the LuBiO4 (001) surface (P2/c) (5.4 Å thin film) was studied in HSE06 hybrid DFT, where its valence band maximum below the vacuum level equals 8.3 eV. Within HSE06 hybrid DFT, the Be3ZnO4 (100) surface (I-42m) (6.0 Å thin film) is found to have a valence band maximum below the vacuum level of 7.4 eV. the KHgTlTe (110) surface (F-43m) (5.7 Å thin film) was studied in DFT (PBEsol) (remark: doubtful: the cells may differ in a second way, such as a distortion that only some of them made, so their differences needn't come from the stated change), where its valence band maximum below the vacuum level equals 3.7 eV. the ordered Mg0.25Zn0.75Se0.75Te0.25 (11-20) surface (P3m1) (4.1 Å thin film) was studied in HISS, where its valence band maximum below the vacuum level equals 6.9 eV. Within DFT (PBEsol), the Sc4C2SbTe (11-20) surface (P-6m2) (6.9 Å thin film) is found to have a valence band maximum below the vacuum level of 3.8 eV. the ordered In0.8Ga0.2As0.2Sb0.8 (100) surface (Imm2) (9.0 Å thin film) was studied in DFT-LDA, where its valence band maximum below the vacuum level equals 4.7 eV. The (110) surface of HgF2 (Fm-3m) (15.7 Å film) was studied in r²SCAN+SOC, where its valence band maximum below the vacuum level equals 7.4 eV. Within HSE06 hybrid DFT, the KIO2F2 (100) surface (Pca21) (4.1 Å thin film) is found to have a valence band maximum below the vacuum level of 7.9 eV. Within HSE06 hybrid DFT, a slab model of the (10-10) surface of PbSnS2 (≈8-Å-thick layer, film plane {211} in the underlying cubic frame) is found to have a valence band maximum below the vacuum level of 4.6 eV. A sheet of SnTeS4 (Pmn21) (2 layers) was studied in TPSS, where its valence band maximum below the vacuum level equals 6.0 eV. the CdGaAsS (11-20) surface (R3m) (16.2 Å thin film) was studied in DFT (PBEsol), where its valence band maximum below the vacuum level equals 5.3 eV. Within r²SCAN+SOC, the SrIn2I4 (100) surface (C2/m) (6.1 Å thin film) is found to have a valence band maximum below the vacuum level of 5.9 eV. the LiScSi2O6 pyroxene (001) surface (C2/c) (7.5 Å thin film) was studied in MS-PBEl, where its valence band maximum below the vacuum level equals 5.8 eV. A (11-20) film of SrMgZn2Ge2 (about 9 Å thick (on the ordered crystal's own axes)) was studied in r2SCAN meta-GGA, where its valence band maximum below the vacuum level equals 3.3 eV. A 2D form of LuSbI6 (C2) (layer count 2) was studied in DFT-LDA, where its valence band maximum below the vacuum level equals 6.4 eV. the KCuTe (11-20) surface (P-6m2) (15.4 Å thin film) was studied in DFT (PBEsol), where its valence band maximum below the vacuum level equals 3.7 eV. Within r2SCAN meta-GGA, the AgZnGaS3 (010) surface (Cm) (5.7 Å thin film) is found to have a valence band maximum below the vacuum level of 6.1 eV. Within DFT (PBEsol), Zn substituting for Ga in a sheet of In3GaSe3S (1 in 4) (remark: doubtful) is found to have a valence band maximum below the vacuum level of 5.7 eV. the Cs2TlAs (010) surface (P21/m) (5.0 Å thin film) was studied in HSE12s, where its valence band maximum below the vacuum level equals 1.7 eV. the Ba6PtS5 (010) surface (C2/m) (13.4 Å thin film) was studied in HSE06 hybrid DFT, where its valence band maximum below the vacuum level equals 4.5 eV. Within BLYP+D3(BJ), a slab model of the (100) surface of KAuBr3 (thickness: approx. 11 Å, indexing: ordered cell, substitution: Cl for outermost Br) is found to have a valence band maximum below the vacuum level of 5.2 eV. A sheet of GeTe (P212121) (2 layers) was studied in HSE03, where its valence band maximum below the vacuum level equals 5.0 eV. Within HISS, a neutral Se antisite on the Pd site (Se_Pd) in a sheet of Pd2Se3 (20-atom supercell) is found to have a valence band maximum below the vacuum level of 5.7 eV. Within HSE06 hybrid DFT, the Sr2HfS4 (100) surface (Pbam) (14.6 Å thin film) is found to have a valence band maximum below the vacuum level of 5.7 eV.